We ran PBEsol on rescaled r2SCAN geometries on interstitial S in WN in Pm-3m (S takes a site of N and pushes that atom out, under 1 bar of S2, if no compound forms) (remark: not checked against measurements; the lowest interstitial has a host atom off its site, which may take a high barrier to reach; in the undisturbed crystal it would dissolve less, bind to vacancies more strongly and perhaps move faster) and found that its log10 of the solubility in S atoms per host atom (100 °C) is -32.6, its log10 of the solubility in S atoms per host atom (400 °C) is -20.2 and its log10 of the solubility in S atoms per host atom (800 °C) is -14.4.

When one Sr atom on free-standing monolayer 1H-MoSe2 with one Mo vacancy (where it lands) is calculated with r2SCAN+rVV10, the Bader charge of Sr is 1.50 e, the Hirshfeld moment of Sr is 0.01 μB, the net spin moment is 2 μB and the shortest Sr-Se distance is 2.82 Å.